crystal; theory; remark; E_segr vs the solute in its ground-state site in bulk Al (<0 = bound) [eV]
Mg diffusion along the Σ19 (331)[1-10] symmetric tilt grain boundary in fcc Al; RPBE; the same calculation in r2SCAN missed its lab check; -0.23